crystal & symmetry & case & functional & remark & result \\
\hline
isolated V⁰–Rh⁰ atom pair & - & state: lowest found, energy reference: free atoms & scalar-relativistic r2SCAN & not checked against measurements; r2SCAN's free V atom has a configuration that isn't the lowest in CCSD(T) & E$_{int}$ at R = 1.5 Å 2.756 eV; E$_{int}$ at R = 1.6 Å -0.525 eV; E$_{int}$ at R = 1.8 Å -3.086 eV \\
ruthenium (Ru) & #225 & H in an interstitial site at the intrinsic (111) stacking fault & RPBE on rescaled r2SCAN geometries (VASP) & not checked against measurements & defect–fault interaction energy at the energetically preferred fault site, negative if attractive 0.134 eV; minimum segregation energy among sites near the fault, negative if attractive 0.015 eV \\
zinc-blende SiGe & #216 & palladium interstitial migration, an ordered alloy, path: the lowest for long-range travel, charge 0 & hybrid DFT (HSE06) & not checked against measurements & lowest eigenvalue of the saddle-point elastic dipole tensor relative to the orientation-averaged ground state (positive for lattice expansion) -1.6 eV; second-largest eigenvalue of the migration dipole tensor P$_{sad}$ − ⟨P$_{gs}$⟩, ground state averaged over its orientations, positive sign for dilation -0.2 eV; largest principal value of the saddle-point elastic dipole tensor relative to the orientationally averaged ground-state dipole tensor (positive for lattice expansion) 1.0 eV \\
CoSi$_2$(111) (bare, Si-Co-Si termination) & - & N atom (bonded to 2 C and Sn) of intact adsorbed Sn(NMe2)4, 0.91 nm⁻² coverage & r2SCAN on r2SCAN+rVV10 geometries & partly dissociated, with a bond stretched by over 18%; at best metastable, as a reacted form is lower & Bader charge on N in the ground state -1.27 e \\
Cs adatom on a free-standing 1H-MoS$_2$ monolayer containing a single top-layer S vacancy & - & - & RPBE on r2SCAN+rVV10 geometries & not checked against measurements & crossing barrier from the upper face to the lower face, with the landed adatom as initial state 12.07 eV; penetration barrier from below, relative to the landing site 11.82 eV \\
shorted SrRuO$_3$(001)/BaTiO$_3$(001)/SrRuO$_3$(001) MFM stack (tetragonal P4mm ferroelectric, RuO$_2$ electrode termination) & - & 17 cation planes thick, ending in BaO, cubic perovskite SrRuO3 strained to fit the film, abrupt single-domain model, with Ca in place of all the outermost cations at its top interface & LDA on r2SCAN+rVV10 geometries & not checked against measurements; sensitive to spin; a band edge may be pinned at the Fermi level; a band edge is near the Fermi level in r2SCAN+rVV10, so carriers may spill into the film & Φ$_{Bn}$(P↑) − Φ$_{Bn}$(P↓), averaged over both interfaces 0.05 eV \\
intermediate in the aqueous cleavage of the Si-C bond of SiF3-CH3 (a cluster model of a low-k organosilicate) by OH⁻ & - & 3 further explicit waters, etchant at 1 mol/L, associative path; at this point: adduct & B3LYP-D4/C-PCM & - & d(Si–C) for the bond to the leaving group 1.865 Å; new-bond length d(Si–O) 1.688 Å; ∠(new bond, bond to LG) 123 ° \\
O_i in a-InGaZnO$_4$ & - & at a site where it rests at charge 0 as a peroxide ion, with O bonded to Ga at 2.05 Å, and O bonded to In at 2.15 Å, In at 2.21 Å, In at 2.65 Å, Fermi level at the conduction band minimum, against ½O2 & DFT (r2SCAN) & a learned potential made the glass; not checked against measurements, and a related check on crystals missed; a single hole may be bound too weakly; one site in one model & formation energy at charge -1 0.31 eV \\
substitutional I at the Ru site 2.1 Å below the Al/Ru-terminated RuAl(110) surface & - & - & rev-vdW-DF2 & - & vertical position of I above the clean surface's outermost atoms -1.79 Å; displacement Δr of I from its nominal lattice site 0.36 Å; I–Ru nearest-neighbour distance 2.64 Å; I–Al nearest-neighbour distance 2.73 Å; Bader charge of the iodine atom -0.49 e; maximum atomic displacement d$_{max}$ in the host 0.68 Å \\
a-In–Ga–Zn–O with cation ratio In:Ga:Zn = 2:2:1 & - & Zn atom (bonded to 4 O; 2.39 Å from the defect) at interstitial H (charge -1; as a hydroxyl; nearest metals Zn at 2.4 Å, Zn at 2.5 Å, In at 2.8 Å, In at 2.9 Å and In at 2.9 Å) & LAK on r2SCAN geometries & such values missed their lab check; a learned potential made the glass; metals trap two of the electrons, and in HSE06 such forms are almost never as stable as charge +1; includes a lasting rearrangement of the glass & ⁶⁷Zn quadrupolar coupling constant C_Q 19.3 MHz \\
non-crystalline TiO$_2$ with 4.1 surface OH groups per square nanometer & - & reaction [C6H6N]* + TiCl4 → Cl* + [C6H6N]TiCl3 at a full inhibitor layer of aniline (bound by aniline + OH* → C6H6N* + H2O; 2.7 per nm²), less one molecule per cell,, in-plane cell area 1.46 nm² & r2SCAN+rVV10 & not checked against measurements; in the adsorbed product the ligand only bridges to the surface; one patch of a glass that a learned potential made & reaction energy from the separated reactants to the adsorbed products -1.05 eV \\
an O vacancy near the interface of GeO2 on Ge(001) & - & 0.6 Å into the amorphous GeO2 from interface 1, total charge 0, reaction: Ge-Ge + HF → Ge-F + H-Ge & r2SCAN+rVV10 + transition-state theory with a kT/h prefactor & one path at one site in one model; the bonds that change differ from those named; may include a change elsewhere in the stack; not checked against measurements & lg(k$_f$/s⁻¹), ZPE-corrected, at 125 °C 1.3; lg(k$_f$/s⁻¹), ZPE-corrected, at 400 °C 6.3 \\
an isolated pair of neutral Se and Br atoms & - & lowest electronic state found, head-on collision, by centre-of-mass energy & scalar-relativistic LDA & not checked against measurements & distance of closest approach at 1000 eV 0.611 Å; distance of closest approach at 3000 eV 0.4265 Å \\
wurtzite zinc oxide & #186 & copper–vacancy defect pair (Cu$_{Zn}$–V$_{Zn}$), charge 0, spin 3/2, about C1 symmetry, nucleus: Zn with 4 O at 1.94 to 2.01 Å, 4.57 Å from the atom with the most spin & hybrid DFT (HSE06) & sensitive to the k-mesh & eQV_zz/h (⁶⁷Zn) 17.1 MHz; EFG asymmetry parameter η 0.39; spin-up minus spin-down electron count in the atom's Voronoi cell 0.005 electrons; N$_s$↑ − N$_s$↓ in the atom's PAW sphere -0.005 electrons; N$_p$↑ − N$_p$↓ in the atom's PAW sphere -0.006 electrons; d-orbital spin population in the atom's PAW sphere 0.016 electrons \\
gas-phase ion-pair formation e⁻ + Se(OMe) → Se⁻ + OCH3⁺ (rearranged) + e⁻ & - & - & B2GP-PLYP-D3(BJ)//ωB97X-D3(BJ) & not checked against measurements & thermodynamic energy threshold E$_{thr}$ at 0 K 7.61 eV \\
tetragonal (P42/nmc) Hf0.5Zr0.5O2 with Y on 12.5% of the cation sites and Ta on 12.5% of the cation sites & - & stress-free, one quasi-random Hf12Zr12Y4Ta4O64 cell & hybrid DFT (HSE06) & the same calculation in r2SCAN+rVV10 missed its lab check & mean static relative permittivity at constant strain 39.6; lowest eigenvalue of the clamped static dielectric tensor 22.8; intermediate principal static κ at fixed strain 42.7; maximum principal static dielectric constant, strain-clamped 53.3 \\